Simulation summary

r2SCAN meta-GGA gives SrScCl5 (No. 14) a cell volume per atom of 29.0 Å3/atom.
r2SCAN meta-GGA predicts that Li4UZrN4 (No. 10) has a cell volume per atom of 10.9 Å3/atom.